{"formula": "Si(100)-(2×1), with one Br on each dimer atom", "case": "recoil ejection of Si from the surface, kick along the outward normal to the Si atom, which has 4 Si-Si bonds to the surface and lies 3.31 Å below the highest atom, 1.18 nm² cell at 0 K, one trajectory after a recoil of 17.93 eV", "xc": "r2SCAN molecular dynamics", "site-projected magnetic moment of the Si (atomic spheres) at 4.92 fs [μB]": 0.00, "site-projected magnetic moment of the Si (atomic spheres) at 10.21 fs [μB]": 0.00, "site-projected magnetic moment of the Si (atomic spheres) at 14.98 fs [μB]": 0.00, "site-projected magnetic moment of the Si (atomic spheres) at 21.01 fs [μB]": 0.22, "site-projected magnetic moment of the Si (atomic spheres) at 27.65 fs [μB]": 0.22, "site-projected magnetic moment of the Si (atomic spheres) at 35.64 fs [μB]": 0.01}
{"formula": "Ga-Zn-O in the amorphous phase (Ga:Zn at. ratio 1:1)", "case": "O atom (bonded to 1 Ga and 3 Zn; 3.33 Å from the defect) at an O vacancy (charge 0; the missing O was bonded to 2 Ga and 1 Zn; nearest metals Ga at 1.4 Å, Zn at 1.9 Å, Ga at 2.0 Å, Ga at 3.3 Å and Ga at 3.4 Å)", "xc": "DFT-r2SCAN", "remark": "not checked against measurements; a learned potential made the glass; with the core hole its sign may differ", "initial-state O 1s binding energy relative to the average for oxygen in the defect-free film [eV]": -0.35, "initial-state ΔBE(O 1s) vs. the same atom without the defect [eV]": -0.36}
{"formula": "the reaction Al(C2H5)2Cl* → Al(C2H5)2* + Cl* on Al-terminated D023-ZrAl3(110)", "xc": "harmonic transition-state theory on r2SCAN+rVV10//rev-vdW-DF2", "remark": "the same calculation in rev-vdW-DF2 missed its lab check on barriers; a reactant or product has no intact minimum", "log10 kf(200 °C) in s⁻¹": 10.9, "log10 kf(300 °C) in s⁻¹": 11.2, "log10 kf(400 °C) in s⁻¹": 11.4, "log10 of the fraction of gas-phase collisions with the surface that lead to reaction at 300 °C": 0.0}
{"formula": "N diffusion into the Al-terminated θ-CuAl₂(001) surface", "case": "most weakly bound N adatom at a coverage of 9.6 atoms/nm² (7 per cell), the rest remaining adsorbed, from its most stable surface site to its most stable subsurface site within 2.15 Å of the surface", "xc": "RPBE on rescaled rev-vdW-DF2 geometries", "remark": "not checked against measurements; the layer reconstructs the surface, and other reconstructions may be lower; metastable, as a structure with another adatom moved lies lower; a whole plane shifted sideways, so it may depend on the slab's size; a lower route may have been missed; a lower minimum on the outer side makes the barrier from there higher; not the effective barrier, as the route passes a lower minimum that would trap the atom", "saddle-point energy relative to the initial site, ZPE not included [eV]": 0.39}
{"formula": "interstitial O near the interface of amorphous SiO2 on monolayer MoS2", "case": "7.8 Å into the amorphous SiO2 from interface 2, bonded to 1 O + 1 Si at charge 0, bonded to 2 Si at charge -2", "xc": "HSE06+D3(BJ)", "remark": "one site in one model", "total spin magnetic moment (q = -1) [μB]": 1, "shortest bond length of the O atom, to Si, charge state -1 [Å]": 1.732, "intrinsic atomic orbital (IAO) partial charge of O in charge state -1 [e]": -0.58, "largest atomic Hirshfeld spin population, on O, charge state -1 [μB]": 0.58}
{"formula": "wurtzite GaN", "sg": "P63mc", "case": "As on N's site next to As on N's site, net spin 1 μB at charge +1 and 0 μB at charge 0", "xc": "DD-r2SCAN", "remark": "such barriers missed their lab check, and real ones can be far lower", "classical activation energy for electron capture at charge +1, from the CC diagram [eV]": 0.79, "Marcus barrier height for electron trapping at the defect with charge +1 [eV]": 1.16, "Marcus-theory energy barrier to hole capture, initial charge 0 [eV]": 0.30}
{"formula": "dissociation of adsorbed SiH₃Cl into adsorbed SiH₂Cl and H on Ni/Si-terminated NiSi(111) with 7.8 preadsorbed Ni atoms per nm²", "case": "periodic surface cell of 1.16 square nanometres", "xc": "optB88-vdW//rev-vdW-DF2", "remark": "the same calculation in rev-vdW-DF2 missed its lab check on clean surfaces' barriers; the saddle is mainly another motion than the bond's breaking; it binds differently on the clean surface; the clean surface's value is doubtful", "change in transition-state energy from the clean surface, with both energies relative to the gas [eV]": -1.14}
{"formula": "Al₃Ru₂", "sg": "I4/mmm", "case": "K_{Al}, most favorable crystallographically distinct site, rich conditions limited only by the pure elements or spontaneous vacancies, no other intermetallics or compounds included", "xc": "DFT-r2SCAN", "remark": "not checked against measurements", "solution energy of K under Ru-rich conditions, relative to bulk K [eV]": 5.66, "solution energy of K under Al-rich conditions, relative to bulk K [eV]": 6.94}
{"formula": "GaSb", "sg": "F-43m", "case": "recoiling Ga atom, bonded to 4 Sb, 144-atom cell at 0 K, kicked about 3° off [100], 53° from pointing at a bonded neighbour, on a line that passes 2.0 Å from the Sb atom 4.7 Å ahead, one trajectory after a recoil of 13.1 eV", "xc": "RPBE on r2SCAN geometries", "remark": "not checked against measurements", "total formation energy of the relaxed residual defects [eV]": 1.25}
{"formula": "(CH3)3SiCl adsorbed on the clean TaC(100) surface", "case": "0.78 intact molecules per nm²", "xc": "rev-vdW-DF2", "remark": "the same calculation in r2SCAN+rVV10 missed its lab check; at best metastable, as a reacted form is lower in r2SCAN+rVV10", "ΔE_ads (negative means binding) [eV]": -0.66}
{"formula": "Ta diffusion along the coincidence interface of Mo(001) with TiN(001)", "case": "commensurate 8:9 interface supercell, rotated 45°, TiN strained -0.7%/-0.7%", "xc": "DFT-PBEsol", "remark": "the same calculation in r2SCAN missed its lab check; an idealized interface", "energy of substitutional Ta above the most favourable Ta configuration there [eV]": 0.00, "energy of the Ta–vacancy pair on the Mo lattice sites above the Ta ground-state configuration there [eV]": 0.87, "ΔE of the Ta interstitial or interstitialcy vs. the most stable Ta configuration there [eV]": 2.00}
{"formula": "Ga-Zn-O in the amorphous phase (Ga:Zn at. ratio 2:1)", "case": "Ga atom (bonded to 4 O; 3.52 Å from the defect) at interstitial H (charge -1; as H on metal; nearest metals Ga at 1.6 Å, Ga at 2.5 Å, Zn at 2.6 Å, Ga at 2.9 Å and Ga at 3.1 Å)", "xc": "DFT-r2SCAN", "remark": "not checked against measurements; a learned potential made the glass; usually not the lowest form at this charge; without the cell's charged background, about 0.2 eV higher per unit of positive charge; with the core hole its sign may differ", "initial-state Ga 1s binding energy relative to the average for gallium in the defect-free film [eV]": -0.12, "initial-state ΔBE(Ga 1s) vs. the same atom without the defect [eV]": -0.31}
{"formula": "hydroxylated (101) face of α-cristobalite SiO₂ with 4.9 OH nm⁻² present as single silanols", "case": "band of the O-H stretch of weakly hydrogen-bonded OH bonded to Si (one mode per cell) at the reacting site before the step O-HfBr3* + H2S → O-HfBr2(SH)* + HBr (earlier: HfBr4 binds at O-H and loses Br as HBr), slab model with a cell area of 1.6 nm²", "xc": "rev-vdW-DF2", "remark": "not checked against measurements", "surface-normal component of the infrared intensity per cell [km/mol]": 130}
{"formula": "3-layer stack of α-In2Se3-type In2S3 (fourfold side down) in AbBcA BcCaB CaAbC stacking", "case": "site order: bottom to top, uppercase = anion", "xc": "DFT (LDA)", "remark": "not checked against measurements; rough, as the gap is nearly or fully closed; the LDA lacks long-range dispersion", "per-interface interlayer cohesive energy [meV/Å^2]": 11.41}
{"formula": "Sc,Cl-codoped monoclinic ZrO₂ (P21/c) with Sc on 6.25% of cation sites and Cl on 3.12% of anion sites", "case": "unstressed, disorder represented by a single Zr₃₀Sc₂O₆₂Cl₂ quasirandom cell", "xc": "DFT (LDA)", "remark": "not checked against measurements", "mean optical dielectric constant": 5.38}
{"formula": "bare amorphous Al2O3", "case": "one impact of a neutral 25 eV Ar atom, incident along the normal, aimed at a point 0.1 Å from the middle of the widest gap between the top atoms, on a line that passes 0.60 Å from O 1.6 Å below the top and 1.78 Å from Al 1.7 Å below the top, slab at 0 K", "xc": "r2SCAN molecular dynamics", "remark": "one trajectory, not a mean; a learned potential made the glass", "max. Ar depth relative to the highest host atom (positive below, negative above) [Å]": 1.70, "minimum over time of the distance from the projectile to the nearest Al atom [Å]": 2.12, "minimum over time of the distance from the projectile to the nearest O atom [Å]": 1.69}
{"formula": "In-Ga-O in the amorphous phase (In:Ga at. ratio 1:1)", "case": "O atom (bonded to 3 In and 1 Ga at 2.02 to 2.33 Å), non-defective cell, melt-quench realization 6", "xc": "DFT-r2SCAN", "remark": "such values missed their lab check; a learned potential made the glass", "¹⁷O quadrupolar coupling constant C_Q [MHz]": 2.06, "quadrupolar asymmetry": 0.46}
{"formula": "gaseous Fe(C6H6)(C4H6)", "case": "name: (benzene)(butadiene)iron", "xc": "binary-encounter-Bethe (BEB) theory on G0W0 levels//ωB97X-D3(BJ)", "remark": "not checked against measurements", "σ_ion (total, electron impact, 50 eV) [Å²]": 28.7, "σ_ion (total, electron impact, 70 eV) [Å²]": 30.4, "σ_ion (total, electron impact, 100 eV) [Å²]": 29.9, "σ_ion (total, electron impact, 200 eV) [Å²]": 24.2, "σ_ion (total, electron impact, 500 eV) [Å²]": 14.6, "σ_ion (total, electron impact, 1000 eV) [Å²]": 8.97}
{"formula": "bare Cu(111)", "case": "N atom (bonded to 2 C and Si, and to Cu of the surface) of intact adsorbed SiH2(NEt2)2, coverage 0.67 per nm²", "xc": "r2SCAN on r2SCAN+rVV10 geometries", "net Bader charge of the nitrogen atom in the ground state [e]": -1.46, "final-state partial charge on N from Bader analysis, including the charge of the core hole [e]": -1.30, "screening electrons gained by the adsorbate with the core hole (Bader count, which overstates charge transfer)": 0.57}
{"formula": "β-gallia", "sg": "C2/m", "case": "Al_{Ga}–Liᵢ pair, charge +1, on the Ga site with 6 O at 1.94 to 2.07 Å, atom: Al with 6 O at 1.87 to 1.99 Å, part of the defect", "xc": "DFT-r2SCAN", "net Bader charge on Al in the ground state [e]": 2.53}
{"formula": "Ga-Zn-O in the amorphous phase (Ga:Zn at. ratio 1:2)", "case": "Zn atom (bonded to 3 O; to 4 O without the defect; 2.40 Å from the defect) at an O vacancy with one H 3.8 Å away (charge -1; as H on metal; the missing O was bonded to 2 Ga and 1 Zn; the metals nearest to the vacant site are Zn at 1.7 Å, Ga at 1.8 Å, Zn at 2.1 Å, Zn at 2.4 Å and Zn at 2.8 Å)", "xc": "DFT-r2SCAN", "remark": "such values missed their lab check; a learned potential made the glass; metals trap two of the electrons, and in HSE06 such forms are almost never as stable as charge +1", "⁶⁷Zn C_Q [MHz]": 46.5, "quadrupolar asymmetry": 0.60}
{"formula": "adsorbate-free Mo(110)", "case": "O atom (bonded to C and Si) of intact adsorbed (3-aminopropyl)triethoxysilane, surface coverage 0.65 nm⁻²", "xc": "r2SCAN ΔSCF on r2SCAN+rVV10 geometries", "remark": "not checked against measurements; the hole is probably overscreened in this small cell; a charge-transfer final state, so the main line may lie higher", "core-level O 1s binding-energy shift (relative to O bonded to C and Si in gaseous APTES, after adding the adsorbate-free surface's work function) [eV]": 0.34, "final-state (screening) part of the O 1s shift (relative to O bonded to C and Si in gaseous APTES, after adding the adsorbate-free surface's work function) [eV]": -1.58}
{"formula": "ZrO₂ with an amorphous structure", "case": "reaction Zr-O + HBr → Zr-Br + H-O of one molecule with one Zr-O bond, one site chosen for a low-lying TS, d(Zr–O) = 1.96 Å, ∠Zr–O–Zr = 146°, 6 O on the attacked Zr, 2 Zr on the leaving O", "xc": "rev-vdW-DF2 on r2SCAN+rVV10 geometries", "remark": "not checked against measurements; a learned potential made the glass; other bonds change too; the search is unsure in glasses with a metal", "initial-state energy (molecule next to the bond) referenced to the free gas and the bare glass [eV]": 1.21}
{"formula": "molybdenum monoboride", "sg": "I4₁/amd", "xc": "r2SCAN + spin-orbit coupling", "remark": "not checked against measurements", "G/A (ballistic) across (001) [×10¹⁵ S/m²]": 0.580, "G/A (ballistic) across (100) [×10¹⁵ S/m²]": 0.776, "G/A (ballistic) across (110) [×10¹⁵ S/m²]": 0.754, "G/A (ballistic) across (101) [×10¹⁵ S/m²]": 0.773, "G/A (ballistic) across (111) [×10¹⁵ S/m²]": 0.752, "orientation-averaged ballistic conductance per unit area [×10¹⁵ S/m²]": 0.715}
{"formula": "reaction NiCp(NO)* → Ni(cyclo[CCHCHCHCH])(NO)* + H* on Al/Ni-terminated NiAl(110) precovered with 12.8 Al per nm²", "case": "periodic surface cell of 0.94 square nanometres", "xc": "r2SCAN+rVV10//rev-vdW-DF2", "remark": "the same calculation in rev-vdW-DF2 missed its lab check on clean surfaces' barriers; the surface itself rearranges; the barrier may be too low, as DFT didn't follow the whole path", "activation barrier relative to the adsorbed reactant [eV]": 1.61, "apparent activation barrier, referenced to the gas-phase reactant [eV]": -1.83}
{"formula": "gaseous Si(CF3)F2", "case": "name: difluoro(trifluoromethyl)silicon", "xc": "G0W0@ωB97X-D3(BJ)//ωB97X-D3(BJ)", "remark": "not checked against measurements", "ionization energy of occupied level 1, counted from the highest, degenerate levels grouped [eV]": 10.5, "ionization energy of occupied level 2, counted from the highest, degenerate levels grouped [eV]": 13.4, "ionization energy of occupied level 3, counted from the highest, degenerate levels grouped [eV]": 14.0, "ionization energy of occupied level 4, counted from the highest, degenerate levels grouped [eV]": 15.6, "ionization energy of occupied level 5, counted from the highest, degenerate levels grouped [eV]": 16.2, "ionization energy of occupied level 6, counted from the highest, degenerate levels grouped [eV]": 16.5}
{"formula": "PH3 adsorbed on GaAs(100)-(2×2), ending in As-S pairs", "case": "coverage 0.78 per nm², intact", "xc": "HSE06-D3//r2SCAN+rVV10", "remark": "not checked against measurements; a bond of the surface opens", "ΔE_ads (negative means binding) [eV]": -0.59}
{"formula": "GeO₂(110) (rutile, initially clean) following 1:2 O-to-Br exchange of 1.9 O/nm²", "case": "in-plane supercell area: 1.07 nm2", "xc": "rev-vdW-DF2//r2SCAN+rVV10", "remark": "sensitive to the slab's thickness", "change in vacuum level on surface modification, aligned to the potential in the slab interior [eV]": -0.23}
{"formula": "4H-silicon carbide", "sg": "P6₃mc", "case": "Al_{Si}–V_{C} pair, at the h site of C and the k site of Si, spin moment 1 μB in charge state 0 and 0 μB in charge state -1", "xc": "DFT-r2SCAN", "remark": "the spin is unsure; this method missed its lab check", "(0/-) acceptor level above the valence band [eV]": 2.09, "(0/-) acceptor level below the conduction band [eV]": 0.51}
{"formula": "rutile stannic oxide", "case": "V_{Sn}, total magnetic moment 1 μB for q = -3 and 0 μB for q = -4", "xc": "HISS", "remark": "an unsure charge correction; such barriers missed their lab check, and real ones can be far lower", "classical activation energy for electron capture at charge -3, from the CC diagram [eV]": 0.06, "Marcus barrier height for electron trapping at the defect with charge -3 [eV]": 0.05, "Marcus-theory energy barrier to hole capture, initial charge -4 [eV]": 0.51}
{"formula": "bare monoclinic WO3(001)", "case": "ordered monolayer of the phosphonic acid C11H23O3P (R-PO(OH)2 → RPO3H* + H*, R = undec-10-enyl, H* on a surface anion)", "xc": "optB88-vdW on rev-vdW-DF2 geometries", "remark": "not checked against measurements; a small difference, which magnifies errors; at one density or more, protons moved, so the layer isn't quite the equation's product", "ΔE per added molecule (1.84 → 3.69 molecules/nm², ΔE < 0 favorable) [eV]": -3.2}
{"formula": "initially bare monoclinic HfO2(-111), then modified (O replaced by 2 Cl: 0.8 per nm²)", "case": "recoil ejection of HfCl2 from the surface, kick along the outward normal to the group HfCl2 as a whole with ligands that it shared with its neighbours, which has 5 Hf-O and 3 Cl-Hf bonds to the surface and whose Hf lies 1.77 Å below the highest atom, 1.31 nm² cell at 0 K", "xc": "HSE06 on r2SCAN geometries", "remark": "not checked against measurements; may be of another electronic state than r2SCAN's", "single-point removal energy of neutral HfCl₂ with no geometry optimization [eV]": 19.68}